Computed values

With DFT (r2SCAN), we obtain for H trapped at a vacancy of Al in V2AlC (P63/mmc) (H next to 3 V) (remark: rough, from a coarse k-mesh) a relaxation volume of -1.1 Å³.
With r2SCAN ΔSCF on r2SCAN+rVV10 geometries, we obtain for a Cl atom (in ClSi; bonded to Si) of reacted Si2Cl6 (split into Cl3Si2 (on Co) and 3 × Cl (on Co)) on clean Co(0001) (adsorbed at an areal density of 1.19/nm²) (remark: not checked against measurements; other products may be lower) a core-level Cl 2p3/2 binding-energy shift (relative to Cl bonded to Si in gaseous Si2Cl6, after adding the adsorbate-free surface's work function) of -2.29 eV, an initial-state part of the Cl 2p3/2 shift (relative to Cl bonded to Si in gaseous Si2Cl6, after adding the adsorbate-free surface's work function) of 0.09 eV and a final-state (screening) part of the Cl 2p3/2 shift (relative to Cl bonded to Si in gaseous Si2Cl6, after adding the adsorbate-free surface's work function) of -2.38 eV.